Simulation summary

Al2Sr3As4 in C2/c by r2SCAN+SOC -> SOC-induced valence-band spin splitting 0.00 meV, spin-splitting coefficient αVB 0.00 eV Å, conduction-band spin splitting 0.00 meV, spin-splitting strength α in the conduction band 0.00 eV Å
C12H19NO3 in P1 by r2SCAN+rVV10 -> C44 6.4 GPa, C55 2.3 GPa, C66 4.1 GPa, C14 1.1 GPa, C15 0.1 GPa, C16 0.3 GPa
Sr3AlGe2 in Pnma by r²SCAN -> EFG tensor eigenvalue Vzz for Al 0.73 ×10²¹ V/m², quadrupole asymmetry parameter for aluminum 0.07, Al quadrupolar coupling constant CQ (absolute value) 2.58 MHz, frequency of the uppermost Al NQR line 0.774 MHz
TaRuS4 in Amm2 by r2SCAN+rVV10 (remark: elastically unstable) -> C44 -5.3 GPa, C55 64.0 GPa, C66 26.3 GPa